Computed values

compound & symmetry & functional & V/N [Å^3/atom] \\
\hline
Sr4SbPBr2 & I-4m2 & MACE-MPA-0 (machine-learned potential) & 35 \\
Ta$_3$Ag & Pm$\bar{3}$n & HSE12 & 18 \\
Y2Pd2O5 & P42/m & SCAN+rVV10 & 12 \\
MgSn & P$\bar{6}$m2 & PBEsol+D3(BJ) & 22 \\
Ca$_2$PdZnP$_2$ & P$\bar{6}$m2 & vdW-DF-cx & 20 \\
niobium gallium carbide & R$\bar{3}$m & SCAN & 15 \\
HgMn$_3$STe$_3$ & C2 & DFT (r2SCAN) & 30 \\
InAl$_3$P$_4$ & Pmm2 & DFT (LDA) & 21 \\